formula & system & theory & remark & E$_{CBM}$(0.53 Γ→K) − E$_{vac}$ (top side) [eV] & CBM weight on layer 1 from the bottom [%] & CBM weight on layer 2 from the bottom [%] & CBM weight on layer 3 from the bottom [%] & CBM weight on layer 4 from the bottom [%] & CBM weight on layer 5 from the bottom [%] \\
\hline
AbA BaB AbA BaB AbA-stacked 5-layer WS$_2$ & stacking order: bottom → top, anions: uppercase & HSE06 on r²SCAN+rVV10 geometries & not checked against measurements & -3.852 & 9 & 25 & 33 & 25 & 9 \\
AbA/CaC/AcA/CbC/BcB-stacked 5-layer WSe$_2$ & stacking order: bottom → top, anions: uppercase & r²SCAN+rVV10 & not checked against measurements & -3.866 & 8 & 31 & 37 & 18 & 6 \\